Simulation summary

| Formula | Space group | Method | V/N [Å3/atom] |
|---|---|---|---|
| NiHf | R-3m | PBEsol | 16.5 |